Simulation summary

Task: estimate the B3LYP-D4/C-PCM result for the third intermediate in the aqueous cleavage of the Si-O bond of SiF3-OHf(OH)3 (a cluster model of a silicate of Hf) by F⁻ (3 further explicit waters, etchant at 1 mol/L, associative path; at this point: adduct).
Answer: Si-O bond distance (bond to the leaving group) 1.848 Å

Task: estimate the DD-PBE0 on HSE06 geometries result for Tc on Al's site in alpha-Al2O3 (R-3c) (charge +2, spin 1, about C1 symmetry, nucleus: Al with 6 O at 1.79 to 2.12 Å, 2.88 Å from the atom with the most spin) (remark: the isotropic part lacks core polarization).
Answer: ²⁷Al isotropic hyperfine coupling constant 6.42 MHz and axial part b of the aluminum-27 hyperfine interaction (A∥ = A_iso + 2b) 1.01 MHz

Task: estimate the r2SCAN-D4//ωB97X-D3(BJ) result for the gas-phase silylation Co(tmeda)Cl2 + SiHCl3 → Co(SiCl3)(tmeda)Cl + HCl (tmeda: tetramethylethylenediamine) (remark: not checked against measurements).
Answer: ΔH‡(298 K) from separated reactants on the quartet surface 136.1 kJ mol⁻¹

Q: What does HSE06 hybrid DFT give for interstitial O in beta-Ga2O3 (C2/m) (net spin 0 μB at charge 0 and 1 μB at charge -1, in a metastable form at charge 0) (remark: one charge is never the lowest (negative U); such values missed their lab check)?
A: The relaxation energy in charge state 0, from the equilibrium geometry of charge state -1 is 2.78 eV.

Task: estimate the r2SCAN+rVV10 result for the band of the symmetric Ru-C stretch of CH bonded to two C and Ru (mixed with the Ru-O stretch of OH bonded to Ru and Si; one mode per cell) at the reacting site before the step O-H* + O-Ru(C5H5)* → (O)2Ru* + CpH (earlier: RuCp2 binds at O-H and loses Cp as CpH) on amorphous SiO2 surface carrying 4.1 × 10¹⁴ OH/cm² (1.5 nm² cell) (remark: one small patch, and a learned potential made the glass; less sure, as it couples to atoms that were held).
Answer: band composition (share of the assigned motion) 43 %

Task: estimate the PBEsol ΔSCF on r2SCAN+rVV10 geometries result for a C atom (bonded to 3 H and N; one of 8 alike) of intact adsorbed Zr(NMe2)4 on (2×2)-O_fcc/Ir(111) at θ_O = 0.25 (coverage 0.98 per nm²) (remark: not checked against measurements).
Answer: core-level C 1s binding-energy shift (relative to C bonded to 3 H and N in gaseous Zr(NMe2)4, a mean over 8 such atoms, after adding the adsorbate-free surface's work function) -0.72 eV

Task: estimate the r2SCAN meta-GGA result for an In atom (bonded to 5 O; 3.56 Å from the defect) at an O vacancy with two H 3.5 and 4.1 Å away (charge 0; as two H on metals; the missing O was bonded to 1 In and 2 Ga; the metals nearest to the vacant site are Ga at 2.0 Å, In at 2.0 Å, Ga at 2.3 Å, In at 3.0 Å and In at 3.5 Å) in a-In-Ga-O (cation ratio In:Ga = 1:2) (remark: not checked against measurements; a learned potential made the glass; with the core hole its sign may differ).
Answer: initial-state In 1s core-level binding energy shift relative to the In average in the defect-free film 0.03 eV and In 1s binding energy shift in the initial-state approximation, relative to the same atom without the defect -0.11 eV

Q: What does LAK on r2SCAN geometries give for a Ga atom (bonded to 4 O; 3.94 Å from the defect) at an O vacancy (charge +2; the missing O was bonded to 3 In; nearest metals In at 2.3 Å, In at 2.4 Å, In at 2.8 Å, In at 3.6 Å and In at 3.6 Å) in a-InGaZnO (In:Ga:Zn = 4:1:1) (remark: such values missed their lab check; a learned potential made the glass; includes a lasting rearrangement of the glass)?
A: The nuclear quadrupole coupling constant C_Q of ⁷¹Ga is 16.7 MHz.

Q: What does RPBE//r2SCAN+rVV10 give for the reaction OH(surface) + 1/2 F2(g) → F(surface) + 1/2 O2(g) + 1/2 H2(g) on hydroxylated MgO(111) surface (13.1 bridging OH per nm²) after substitution of 1.1 OH per nm² with F (0.92 nm² cell) (remark: not checked against measurements)?
A: The coverage-averaged reaction energy, 0 → this coverage is -1.37 eV.

Task: estimate the r2SCAN meta-GGA result for an O atom (bonded to 3 In and 1 Ga; 3.65 Å from the defect) at an O vacancy (charge +2; the missing O was bonded to 4 In; nearest metals In at 2.1 Å, In at 2.2 Å, In at 2.5 Å, In at 2.7 Å and In at 3.0 Å) in a-InGaZnO (In:Ga:Zn = 10:1:1) (remark: such values missed their lab check; a learned potential made the glass; includes a lasting rearrangement of the glass).
Answer: ¹⁷O quadrupole coupling constant (C_Q) 2.04 MHz and EFG asymmetry parameter η 0.50

Task: estimate the optB88-vdW//rev-vdW-DF2 result for the reaction Al(C2H5)3* → Al(C2H5)2* + C2H5* on Al-terminated θ-CuAl2(001) precovered with 2.2 Me-amd per nm² (1.83 nm² cell, Me-amd: N,N'-dimethylacetamidinate) (remark: the same calculation in rev-vdW-DF2 missed its lab check on clean surfaces' barriers; the surface itself rearranges; the layer has a lower arrangement that the search missed; the barrier may be too high, as the path starts above the reactants' lowest state; the saddle has no imaginary mode on a rigid slab; the layer rearranges into a higher form than its reference, and a lower one may exist).
Answer: transition-state energy relative to the adsorbed reactant 0.71 eV

Q: What does HSE06 hybrid DFT give for a complex of a substitutional P atom and a substitutional Sb atom in germanium (Ge) (in its lowest form at each charge) (remark: the pair may not be bound)?
A: The formation energy change ΔE_form at the VBM for defect charge +2 and a -1.5% hydrostatic change in cell volume is 69 meV, the formation energy change ΔE_form at the VBM for defect charge +2 and a +1.5% hydrostatic change in cell volume is -67 meV, the formation energy shift for q = +2 at E_F = E_V under -2% in-plane biaxial strain on (001), energetically preferred orientation is 317 meV, the formation energy shift for q = +2 at E_F = E_V under +2% in-plane biaxial strain on (001), energetically preferred orientation is 234 meV, the E_form(ε = -1%) − E_form(ε = 0), uniaxial σ ∥ [110], q = +2, E_F = E_V, lowest-energy orientation is 164 meV and the E_form(ε = +1%) − E_form(ε = 0), uniaxial σ ∥ [110], q = +2, E_F = E_V, lowest-energy orientation is 58 meV.

Task: estimate the binary-encounter-Bethe (BEB) theory on Hartree-Fock orbitals with an ωB97M-V threshold result for gaseous SiMeBr3 (name: tribromo(methyl)silane) (remark: this method missed its lab check).
Answer: peak value of the total electron ionisation cross-section Q_ion 16.8 Å²

Task: estimate the PBEsol ΔSCF on r2SCAN+rVV10 geometries result for a C atom (in C12H30N4W; bonded to 3 H and N; C-N 1.47 Å; one of 3 alike) of reacted W(NtBu)2(NMe2)2 (turned into C12H31N4OW (with OH from the slab, on Hf and O)) on hydroxylated m-HfO2(-111) slab with 2.3 singly coordinated and 2.3 bridge-bonded OH groups per nm² of surface (coverage 0.57 per nm²) (remark: not checked against measurements; other products may be lower).
Answer: ΔE_B(C 1s) w.r.t. C bonded to 3 H and N in gas-phase W(NtBu)2(NMe2)2 -0.72 eV

Q: What does r2SCAN meta-GGA give for an O atom (bonded to 4 In; 3.75 Å from the defect) at an O vacancy (charge +2; the missing O was bonded to 3 In; nearest metals In at 2.2 Å, In at 2.3 Å, In at 2.4 Å, Ga at 3.6 Å and Ga at 3.8 Å) in a-In-Ga-O (cation ratio In:Ga = 3:1) (remark: not checked against measurements; a learned potential made the glass; includes a lasting rearrangement of the glass; without the cell's charged background, about 0.2 eV higher per unit of positive charge; with the core hole its sign may differ)?
A: The initial-state O 1s core-level binding energy shift relative to the O average in the defect-free film is 0.14 eV and the O 1s binding energy shift in the initial-state approximation, relative to the same atom without the defect is 0.10 eV.

Q: What does r2SCAN on HSE06 geometries give for a complex of a B dopant on a C site and a Sc dopant on a Si site in 4H-silicon carbide (#186) (4H polytype, charge -1, spin 1/2, on the hexagonal site of C and the quasi-cubic site of Si, about Cs symmetry, nucleus: Si with 3 C at 1.88 to 1.89 Å and 1 B at 1.91 Å, 1.91 Å from the atom with the most spin)?
A: The Voronoi atomic spin population ρ is 0.017 electrons.